| formula | symmetry | theory | result | measured |
|---|---|---|---|---|
| PdCuGa5 | C2/c | r²SCAN | bare intraband plasma frequency ħω_p 4.35 eV; smallest principal value of unscreened ħω_p 4.19 eV; lowest plasmon frequency 13.91 eV; localised surface plasmon Q factor (−ε_1/ε_2) for 633 nm light 0.53; solar absorptivity of the opaque material 27 %; T_lum (film thickness 10 nm) 12 % | - |
| La₂Pt₄GaP₃ | P4̄m2, no. 115 | r²SCAN | imaginary dielectric function ε_2 (interband only) at 3 eV 13; imaginary dielectric function ε_2 (interband only) at 5 eV 8.4 | - |
| In₂BiSb | P4̄m2, no. 115 | r²SCAN+rVV10 | stiffness matrix element C11 72.4 GPa; stiffness matrix element C12 19.7 GPa; stiffness matrix element C13 33.4 GPa; stiffness matrix element C33 59.2 GPa; stiffness matrix element C44 25.7 GPa; stiffness matrix element C66 12.5 GPa | - |
| ordered Mg₀.₅Cd₀.₅Te | Cm, no. 8 | r²SCAN+rVV10 shifted to the HSE06 gap | calculated absorption edge offset above E_g 0.05 eV; absorption threshold for vertical transitions at α = 10 μm⁻¹ 3.21 eV; α_dir(589 nm) 0.00 per μm; ideal PCE at 0.5 μm absorber thickness (direct transitions only) 13.4 % | - |
| LaInAs | P4/nmm | r²SCAN+rVV10 | shortest In–As bond length 2.67 Å; shortest La–As bond length 3.01 Å | - |
| NiThF₆ | Fm3̄m, no. 225 | HSE06 | maximum absolute local magnetic moment on Ni (atomic-sphere integration) 1.77 μ_B | - |
| Cs₂PbCdF₆ | Fm3̄m, no. 225 | r²SCAN | energy above the ground-state hull 1 meV/atom; energy of cohesion 3.77 eV atom⁻¹; calculated density 5.78 g/cm3; formation energy per atom including spin-orbit coupling -2.680 eV atom⁻¹ | - |
| Na₃Sc₂PuSe₆ | C2/m, no. 12 | r²SCAN | shortest Sc–Se bond length 2.74 Å; shortest Pu–Se bond length 2.90 Å; shortest Na–Se bond length 2.92 Å | - |
| Gd | R3̄m, no. 166 | r²SCAN | elastic shear modulus 24.8 GPa; Young's modulus of elasticity 61.1 GPa; Poisson's ratio (μ) 0.23; calculated density 7.61 g/cm3; K 38.0 GPa; A_U 0.27 | Gd (P63/mmc): shear modulus = 22.2 GPa (300 K); Gd (hcp, P63/mmc): Poisson's ratio = 0.254; Gd (phase not stated): density = 7.9 g/cm³ (one of several solid forms); Gd (α (hcp), P63/mmc): Young's modulus = 54.8 GPa (300 K); Gd (α, P63/mmc): bulk modulus = 37.9 GPa (298 K) |
| La₄Pd₁₂Au | Im3̄m, no. 229 | r²SCAN | Bader volume averaged over La sites 19.6 Å3; Bader volume averaged over Pd sites 18.8 Å3; Bader volume averaged over Au sites 21.0 Å3 | - |
| K₂SmPuTe₄ | P2/m, no. 10 | r²SCAN+rVV10 | atomic volume 36 Å³ per atom | - |
| LaMg2Al2 | I4/mmm | r²SCAN | 400–700 nm absorption cross section per volume of a sphere in water in the small-particle limit 15 μm²/μm³; 700–1350 nm absorption cross section per volume of a sphere in water in the small-particle limit 4.8 μm²/μm³ | - |